Calculated properties

At the transition-state theory on r²SCAN+rVV10 level, the etch step (*GeH)(*Si)2SiF + HF(g) + H2O(g) → (*GeH)(*Si)SiF2 + *SiH + H2O(g) (HF breaking the Si-Si back bond, with H2O as the proton's relay) on Si0.5Ge0.5(100)-(2×1):H (one H per dimer atom) (Si site with initial bond lengths Si–F 1.62 Å, Si–Si 2.35 and 2.36 Å, Si–Ge 2.46 Å, cleavage of the 2.36 Å bond, 1.22 nm² surface cell) (remark: this method missed its lab check on barriers; one random arrangement of the alloy) shows a log10 of the rate constant of crossing the barrier in s⁻¹ (from the adsorbed state, 25 °C) of -7.6, a log10 of the rate constant of crossing the barrier in s⁻¹ (from the adsorbed state, 250 °C) of 0.3 and a log10 of the rate constant of crossing the barrier in s⁻¹ (from the adsorbed state, 600 °C) of 4.4.

According to transition-state theory on HSE06-D3(BJ)//r²SCAN+rVV10, the etch step (*Ge)(*GeH)2GeH + H2O(g) + H2O(g) → (*Ge)(*GeH)2Ge(OH) + H2(g) + H2O(g) (H2O replacing H, with a second H2O as the proton's relay) on Ge(110), with one H on each top Ge atom (1.36 nm² cell) (remark: r2SCAN+rVV10 missed its lab check on barriers) has a log10 of the rate constant of crossing the barrier in s⁻¹ (from the adsorbed state, 25 °C) of -17.9, a log10 of the rate constant of crossing the barrier in s⁻¹ (from the adsorbed state, 250 °C) of -6.2 and a log10 of the rate constant of crossing the barrier in s⁻¹ (from the adsorbed state, 600 °C) of 0.0.

At the transition-state theory on r²SCAN+rVV10 level, the reaction GeCl2(g) + Cl* → GeCl3* (insertion in a surface bond) at a surface Si atom on Si(110):Cl (lateral cell area of 1.25 nm²) (remark: not checked against measurements; includes the strain of a crowded layer) shows a log10 of the rate constant of crossing the barrier in s⁻¹ (from the adsorbed state, 800 °C) of 2.7 and a log10 of the rate constant of crossing the barrier in s⁻¹ (from the adsorbed state, 1000 °C) of 4.2.

According to transition-state theory on rev-vdW-DF2//r²SCAN+rVV10, the etch step (*O)3Si(CH3) + HF(g) + HF(g) → (*O)2SiF(CH3) + *OH + HF(g) (HF breaking the Si-O back bond, with a second HF as the proton's relay) on a-SiO2 with 4.1 Si-CH3 groups/nm² (reaction site: Si, initial bonds to O: 1.62, 1.64 and 1.67 Å, to C: 1.85 Å, bond broken: 1.62 Å, cell area: 1.45 nm²) (remark: r2SCAN+rVV10 missed its lab check on barriers; may include the release of crowding strain; one patch of a glass that a learned potential made; one site of one small amorphous model) has a log10 of the rate constant of crossing the barrier in s⁻¹ (from the adsorbed state, 25 °C) of 0.2, a log10 of the rate constant of crossing the barrier in s⁻¹ (from the adsorbed state, 250 °C) of 4.7 and a log10 of the rate constant of crossing the barrier in s⁻¹ (from the adsorbed state, 600 °C) of 7.1.